{"formula": "(110) tetragonal Mg2Zr2Ti surface", "sg": "I4/mmm", "case": "6.4 Å thin film", "xc": "r²SCAN+D3(BJ)-ATM", "electron work function [eV]": 3.62}
{"formula": "Hf4ZrC5", "sg": "I4/mmm", "case": "neutral H interstitial, 50-atom cell", "xc": "r²SCAN+SOC", "density of electronic states g(E) within roughly 0.4 eV on either side of the Fermi level [states/eV per atom]": 0.116}
{"formula": "monoclinic BaWO4 (barium tungsten oxide)", "sg": "C2/c", "case": "arsenic dopant on a tungsten site (As_W), 1 out of 4", "xc": "PBEsol", "M_tot per cell [Bohr magnetons]": 1, "maximum spin magnetic moment on a single atom [Bohr magnetons]": 0.184}
{"formula": "rhombohedral Ta2Nb2CrC5", "sg": "R-3m", "case": "hafnium dopant on a tantalum site (Hf_Ta), 1 out of 8", "xc": "PBEsol", "substitution energy E_sub [eV]": -0.65}
{"formula": "(001) orthorhombic Sc2InN3 surface", "sg": "Cmcm", "case": "4.5 Å thin film", "xc": "TASK", "ionization potential [eV]": 3.78}
{"formula": "V8Mo3", "sg": "C2/m", "xc": "PBEsol", "calculated energy band gap [eV]": 0.00}
{"formula": "Hf3NiSi3", "sg": "C2/m", "case": "Fe substituting for Ni, 1 in 6", "xc": "r²SCAN+rVV10", "density of electronic states g(E) within roughly 0.4 eV on either side of the Fermi level [states/eV per atom]": 0.426}
{"formula": "orthorhombic AuAgCu2", "sg": "Pmmm", "xc": "rVV10", "remark": "doubtful: it includes the strain energy of another functional's geometry", "formation energy from the elements [eV/atom]": 0.05}
{"formula": "MnSnSe4", "sg": "P2/m", "case": "sheet, 1 layer", "xc": "HSE06", "remark": "doubtful", "E_vac − E_CBM [eV]": 5.44}
{"formula": "orthorhombic Fe3PtPdNi7", "sg": "Pmm2", "xc": "BEEF-vdW", "density of electronic states g(E) within roughly 0.4 eV on either side of the Fermi level [states/eV per atom]": 0.918, "spin polarization near the Fermi level [%]": -63.21, "maximum spin magnetic moment on a single atom [Bohr magnetons]": 3.017}
{"formula": "Pt2Co3Ni2Al7", "sg": "P2/m", "xc": "r2SCAN", "density of electronic states g(E) within roughly 0.4 eV on either side of the Fermi level [states/eV per atom]": 0.270, "spin polarization near the Fermi level [%]": 11.26, "maximum spin magnetic moment on a single atom [Bohr magnetons]": 1.181, "energy of mixing ΔE_mix (reference states: Pt2Ni5Al7 and Pt2Co5Al7, both in space group P2/m) [meV per atom]": -6.129}
{"formula": "triclinic NaInP", "sg": "P-1", "xc": "r2SCAN", "calculated energy band gap [eV]": 0.79}
{"formula": "hexagonal Ta2VCo3", "sg": "P6_3/mmc", "xc": "r2SCAN", "cell volume per atom [Å³/atom]": 12.9}
{"formula": "(001) monoclinic NiNbO4 surface", "sg": "C2/m", "case": "12.2 Å thin film", "xc": "r2SCAN", "density of electronic states g(E) within roughly 0.2 eV on either side of the Fermi level [states/eV per atom]": 0.127, "spin polarization near the Fermi level [%]": 93.29, "maximum spin magnetic moment on a single atom [Bohr magnetons]": 1.199}
{"formula": "Cu3Sn", "sg": "P63/mmc", "case": "Ga substituting for Cu, 1 in 18", "xc": "HSE06", "remark": "doubtful", "substitution energy E_sub [eV]": 0.36}
{"formula": "(0001) hexagonal MnPt3 surface", "sg": "P6_3/mmc", "case": "9.0 Å thin film", "xc": "HSE06", "remark": "doubtful", "electron work function [eV]": 5.11}
{"formula": "tetragonal SrCaRu2Ge2", "sg": "P4mm", "case": "neutral ruthenium self-interstitial (Ru_i), simulation box of 24 atoms", "xc": "PBEsol", "density of electronic states g(E) within roughly 0.4 eV on either side of the Fermi level [states/eV per atom]": 0.540}
{"formula": "monoclinic Hf3TiRh4Si4", "sg": "Pm", "xc": "PET-OMat-S (machine-learned potential)", "compression modulus [GPa]": 184}
{"formula": "monoclinic CsRbO2Cl", "sg": "Cm", "xc": "PBEsol", "cell volume per atom [Å³/atom]": 28.4}
{"formula": "(10-10) trigonal Ti3Co2Cu surface", "sg": "P-3m1", "case": "14.5 Å thin film", "xc": "r2SCAN", "remark": "doubtful", "surface energy [J/m^2]": 2.45}
{"formula": "tetragonal VWGeSi3", "sg": "P4mm", "xc": "PBEsol", "elastic stiffness c33 [GPa]": 442.3, "elastic stiffness c44 [GPa]": 202.8, "Hill-averaged Poisson ratio": 0.177, "isotropic aggregate VP [km/s]": 7.137, "shear sound speed (polycrystalline) [km/s]": 4.471, "Debye temperature from elastic constants [K]": 618.1}
{"formula": "Y4C2Te", "case": "film, in (11-20) orientation,, thickness: approx. 7 Å, indexing: ordered cell, substitution: S for outermost Te", "xc": "HSE06", "calculated energy band gap [eV]": 0.00}
{"formula": "(11-20) rhombohedral MgPb4S2Se3 surface", "sg": "R3m", "case": "4.2 Å thin film", "xc": "PBEsol", "remark": "doubtful: the cells may differ in a second way, such as a distortion that only some of them made, so their differences needn't come from the stated change", "ionization potential [eV]": 5.09}
{"formula": "(10-10) hexagonal Au5Cu surface", "sg": "P-62m", "case": "12.7 Å thin film", "xc": "r²SCAN+SOC", "density of electronic states g(E) within roughly 0.2 eV on either side of the Fermi level [states/eV per atom]": 0.272}